First-principles data

## alpha-AlLiO₂
DFT-r2SCAN results
crystal density: 3.43 g/cm^3
decomposition energy (negative if stable): -86 meV/atom
cohesive energy Ec: 5.68 eV per atom
experiment: density 3.41 g/cm³ (α)

## SnRh₂Ti₂Sb [I4̄2d]
DFT-PBEsol results
crystal density: 7.99 g/cm^3
Fermi-level density of states: 1.21 per eV per atom